Simulation summary

PBEsol run on Nb2Ni (Fmmm) finished: polycrystalline transverse sound velocity = 2.759 km s⁻¹, Debye characteristic temperature from elastic data = 373.7 K
PBEsol run on HgCoC4N4Se4 (I-4, #82) (remark: doubtful) finished: electron band mass = 2.35 mₑ
optB88-vdW run on W2Mo2CrN5 (P3m1, #156), at 15 GPa finished: density of states N(E) averaged over approximately EF ± 0.4 eV = 0.613 states/eV per atom
r2SCAN run on Ti4N3SO (Cm), +1.6% biaxial strain in the (001) plane, other dimensions held finished: density of states N(E) averaged over approximately EF ± 0.2 eV = 0.416 states/eV per atom, energy difference ΔE with respect to the unstrained lattice = 7.181 meV per atom, average of the two in-plane principal stresses (tension taken as positive) = 6.199 GPa
PET-OMAD-S+D3(BJ) (machine-learned potential) run on Li2MgI4 (Cmmm, #65) finished: average volume per atom = 27.0 A^3/atom
PET-OMat-S (machine-learned potential) run on RuCrIr6 (P4/mmm, #123) (remark: not the ground state) finished: K0 = 318 GPa
PBEsol run on TiFePt2 (I4/mmm, #139) finished: K0 = 233 GPa
r2SCAN run on wurtzite BeSe (P63mc) finished: electron band mass = 0.39 mₑ